First-principles data

formula & space group & system & method & remark & result & experiment \\
\hline
Mo2Ni & I4/mcm & - & HSE06 hybrid DFT & - & calculated band gap 0.00 eV & - \\
Sc2HfNiCu2Al3 & Amm2, no. 38 & - & r2SCAN meta-GGA & - & average DOS within approximately ±0.4 eV of the Fermi level 0.476 states/eV per atom & - \\
C15 NpOs2 & - & - & DFT (PBEsol) & - & net magnetic moment μ 0.00 μB/atom & saturation moment per atom = 0.13 μB (0 K) \\
LuSbO4 & I41/a, no. 88 & - & DFT (PBEsol) & - & me* 0.33 m0 & - \\
Al3BN4 & P-6m2, no. 187 & - & PET-OMAD-S (machine-learned potential) & - & formation energy from the elements -0.92 eV per atom & - \\
BaSrRu2O6 & Imm2, no. 44 & +1.5% uniaxial strain along [001], other dimensions held & HSE06 hybrid DFT & - & maximum atom-resolved spin moment 1.419 Bohr magnetons & - \\
CaPbSn2O6 & Pmm2, no. 25 & - & HSE06@PBE & - & calculated Eg^dir 4.016 eV & - \\
BSe & R-3m, no. 166 & - & rev-vdW-DF2 & - & me* 0.32 m0 & - \\
Sc4AsSb2Bi & P2/m & at 1 GPa & r2SCAN meta-GGA & - & lattice constant a 7.091 Å; cell length b 4.087 Å; lattice constant c 7.120 Å; calculated density 6.032 g cm⁻³; mean nearest-neighbor separation 2.855 Å; shortest As nearest-neighbour distance 2.808 Å & - \\
Au5AgP & P4/mmm, no. 123 & - & DFT (PBEsol) & - & volume 17.5 Å3/atom & - \\
LaFeSi2 & Cmcm, no. 63 & - & HSE06 hybrid DFT & - & calculated band gap 0.00 eV & - \\
C10H4F2O2S & Pnma & - & HSE06+D3 & - & d_max from F to its first coordination shell 1.349 Å & - \\
Rh3VAs4 & Pm, no. 6 & - & HSE06 hybrid DFT & - & net magnetic moment μ 0.20 μB/atom & - \\
Ge4Sb2S7 & R-3m, no. 166 & -3% uniaxial strain along [1-100] & r2SCAN+rVV10 & - & volume 21.0 Å3/atom & - \\
NiAuSn6 & R-3, no. 148 & - & SevenNet-0 (machine-learned potential) & without LO-TO splitting & ω_max(Γ) 176 cm-1 & - \\
ordered Hg0.75Zn0.25S & Amm2, no. 38 & - & DFT (PBEsol) & - & incompressibility 63 GPa & - \\
Mn2CuC & R-3m & on the lattice of Mn2ZnC & r2SCAN meta-GGA & - & net magnetic moment μ 1.39 μB/atom & - \\
Bi8Te3 & R-3m & at 6 GPa & r2SCAN meta-GGA & - & lattice constant a 4.377 Å; lattice constant c 63.04 Å; calculated density 9.787 g cm⁻³; mean nearest-neighbor separation 3.034 Å; shortest Bi nearest-neighbour distance 3.009 Å; d_max from Bi to its first coordination shell 3.174 Å & - \\
PdSi3 & Pmmn, no. 59 & - & PET-OMat-S (machine-learned potential) & - & incompressibility 111 GPa & - \\
1T-NbS2 & - & - & rVV10 & - & formation energy from the elements -1.15 eV per atom & NbS2 (phase not stated): formation enthalpy = -356 kJ/mol (298.15 K) \\
AgAuAl2S4 & P2221, no. 17 & - & DFT (PBEsol) & - & formation energy from the elements -0.68 eV per atom & - \\
rock-salt SrO & Fm-3m, no. 225 & - & QSGW & - & calculated Eg^dir 6.676 eV & smallest direct gap = 5.79 eV (NaCl structure, 2 K, at X) \\
TaRhCo2 & P4/mmm & - & PET-OMat-S (machine-learned potential) & - & softest optical mode frequency at q = 0 (negative if unstable) 134.8 cm-1 & - \\
MgLi2SiTe4 & I-42m, no. 121 & - & HSE06 hybrid DFT & doubtful: it includes the strain energy of another functional's geometry & formation energy from the elements -0.73 eV per atom & - \\